Computed values

Zn16TcSi15O48 in No. 1 / PBE0 / computed VBM–CBM gap 3.87 eV
ScInO3 in No. 148 / r2SCANh / computed VBM–CBM gap 4.80 eV